DFT results

* Ge3SiO8 (P21/c): DFT-HSE06 theoretical electronic band gap 4.44 eV